Within r2SCAN meta-GGA, Ca2Si3S (#166) (element: S) is found to have a field gradient Vzz at S of 1.55 10²¹ V/m², an asymmetry η of the gradient at S of 0.00, a quadrupole coupling of ³³S of 2.61 MHz and a quadrupole resonance frequency of ³³S of 1.30 MHz.